First-principles data

acetic acid adsorbed on Si(110), with one H on each top Si atom (coverage 0.80 per nm², intact) was studied in r2SCAN+rVV10 (remark: not checked against measurements; at best metastable, as a reacted form is lower in r2SCAN+rVV10), where its E_slab+ads − E_slab − E_ads,free equals -0.27 eV.
Nb(OEt)5 adsorbed on hydroxylated α-Al2O3(0001), with 15.3 bridging OH per nm² (coverage 0.73 per nm², intact) was studied in rev-vdW-DF2//r2SCAN+rVV10 (remark: not checked against measurements; counts from the monomer, though the vapour can be largely dimers), where its E_slab+ads − E_slab − E_ads,free equals -1.74 eV.